First-principles data

## C2H6Cd [P2_1/c]
HSE06+D3 results
remark: doubtful
m_h* (harmonic average over directions): 1.417 m0

## AgInSe2 [P4_2/m], +0.5% strain applied along the [100] axis
DFT (PBEsol) results
remark: doubtful
m_h* (harmonic average over directions): 0.748 m0

## ordered Ba2.5Sr0.5Ti2O7 [Amm2], at 4.5 GPa
DFT (PBEsol) results
remark: doubtful
m_h* (harmonic average over directions): 1.217 m0

## LaYO3 [Imma]
mBJ results
m_h* (harmonic average over directions): 1.481 m0